Calculated properties

Formula & System & Functional & Remark & E$_c$ − ε(+/-) [eV] \\
\hline
single Cl-for-O substitution in amorphous-phase InGaZnO$_4$ & at an O site originally bonded to Ga at 1.93 Å, Zn at 1.95 Å, Ga at 1.97 Å & r2SCAN meta-GGA & a learned potential made the glass; not checked against measurements; one site in one model; includes a lasting rearrangement of the glass & -1.14 \\